Task: estimate the DFT-r2SCAN result for amorphous Co₉₀Hf₁₀ (at.%) (remark: a learned potential made the glass).
Answer: volumetric mass density 9.916 g/cc, mean coordination number (MCN) 12.5, avg. bond length 2.564 Å and energy of formation from the elements 0.0129 eV atom⁻¹

Task: estimate the r²SCAN+rVV10 result for amorphous Sn₁₅As₂₀Sb₃₅Se₃₀ (at.%) (remark: a learned potential made the glass).
Answer: volumetric mass density 5.646 g/cc, modulus of elasticity 28.7 GPa, mean coordination number (MCN) 2.99, avg. bond length 2.729 Å and energy of formation from the elements -0.0763 eV atom⁻¹